Crystal & Case & Functional & Effective coordination number of Ag & Mean bond length of Ag [Å] & Effective coordination number of Hf & Mean bond length of Hf [Å] & Effective coordination number of O & Mean bond length of O [Å] \\
\hline
polar o-HfO$_{2}$ with 6.25% of the cations replaced by Ag and 4.69% of the O sites left vacant as compensation & stress-free, Hf$_{30}$Ag$_{2}$O$_{61}$ SQS supercell, one configuration & r2SCAN+rVV10 & 4.4 & 2.360 & 6.5 & 2.120 & 3.3 & 2.122 \\